Computed values

r2SCAN+rVV10 run on O vacancy near the a-Al2O3/SnO(001) interface, a-Al2O3 side, 3.8 Å from interface 2, site with 3 Al nearest neighbors (remark: one site in one model; one charge is only metastable; the same calculation in HSE06 missed its lab check) finished: thermodynamic charge-state transition energy (+1/0) from the valence band top of SnO = -0.50 eV